According to TASK, an O vacancy with added H near the interface of amorphous HfO2 on monolayer WSe2 (2.0 Å into the amorphous HfO2 from interface 1) (remark: one site in one model; the passivant doesn't stay bonded at the defect; a nearby site is lower; a lower state of another sort isn't counted; includes a wider rearrangement of the stack; an unsure charge correction; the same calculation in HSE06 missed its lab check) has a CTL (+3/+1) referenced to the VBM of single-layer WSe2 of 0.64 eV.